First-principles data

At the r²SCAN+rVV10 level, a free-standing (101) film of 4 cation layers cut from anatase (I41/amd) TiO2 (2×1 cell, with 1 H2O taken up on each face per 39 Å² cell) (remark: not checked against measurements) shows a cation layer 1 effective coordination number (layers numbered from the surface, mean of top and bottom) of 5.3 and a cation layer 2 effective coordination number (layers numbered from the surface, mean of top and bottom) of 5.9.